GaAl₅N₆ [P31m], (101̄0) face, 4.7 Å film
functional: HSE06@PBE
calculated minimum vertical band gap: 3.171 eV

La₂Ni₄SiGe₃ [Amm2]
functional: LAK
remark: doubtful: it includes the strain energy of another functional's geometry
LaNi₂Ge₂–LaNi₂Si₂ mixing energy (I4/mmm endmembers as reference): -1.913 meV per atom